Simulation summary

compound  symmetry  system  method  calculated maximum gap around the Fermi energy [eV]  calculated HOMO-LUMO gap [eV]
beryllium diphosphide  P21/c  neutral H at an interstitial site (H_{i}), 24-atom cell  DFT-PBEsol  0.838  0.000